Computed values

| Formula | Symmetry | Case | Theory | Remark | Result |
|---|---|---|---|---|---|
| TaTiW$_4$ intermetallic | C2/m, no. 12 | ε = +1.6% along [010], all other strain components zero | EAM (force field) | - | energy relative to the unstrained cell 4.879 meV/atom; uniaxial stress, positive in tension 5.840 GPa |
| VNb$_5$Sn$_2$ intermetallic | P$\bar{4}$m2, no. 115 | - | MACE-MPA-0 (machine-learned potential) | without LO-TO splitting | highest zone-center phonon frequency 191 cm-1 |
| AuGaSeTe | P$\bar{6}$m2, no. 187 | - | DFT-LDA | - | volume 27 Å³/atom |
| epsilon1-Cu$_3$Ge | Pmmn, no. 59 | -2% axial strain in the [100] direction | DFT (PBEsol) | - | volume 12 Å³/atom |
| titanium zirconium nitride TiZrN$_2$ | C2/m, no. 12 | +1.6% axial strain in the [010] direction | DFT (PBEsol) | - | density of states within about 0.4 eV of the Fermi level 0.387 states/eV per atom; energy relative to the unstrained cell 3.117 meV/atom; uniaxial stress, positive in tension 5.937 GPa |
| Hf$_2$V$_3$Co intermetallic | R$\bar{3}$m, no. 166 | under an applied pressure of 5 GPa | SCAN+rVV10 | - | density of states within about 0.2 eV of the Fermi level 0.721 states/eV per atom |
| Mg$_3$BeN$_2$O | P4/mmm, no. 123 | - | r2SCAN meta-GGA | - | volume 10 Å³/atom |
| C$_6$H$_8$N$_8$S$_8$ | C2/m, no. 12 | under an applied pressure of 3 GPa | r2SCAN meta-GGA | - | density of states within about 0.4 eV of the Fermi level 0.117 states/eV per atom |
| O1-NiO$_2$ | - | -1.5% axial strain in the [0001] direction | LAK | doubtful | hole mass (harmonic mean over directions) 3.721 m_e |
| RbGeBiI6 | P312 | - | B1WC | - | calculated smallest direct gap 3.279 eV |
| C$_5$H$_8$S$_3$ | C2/c, no. 15 | - | HSE06+D3 | - | volume 12 Å³/atom |
| FeNi3S4 | P-43m | +3% biaxial strain in the (001) plane | DFT (PBEsol) | - | density of states within about 0.2 eV of the Fermi level 0.579 states/eV per atom; spin polarisation near the Fermi level 42.50 %; largest spin moment on one atom 0.855 μB; magnetocrystalline anisotropy (positive for an easy axis) -0.004 meV/atom; magnetocrystalline anisotropy per volume (positive for an easy axis) -0.037 MJ/m³; orbital moment of the most magnetic element -0.007 μB |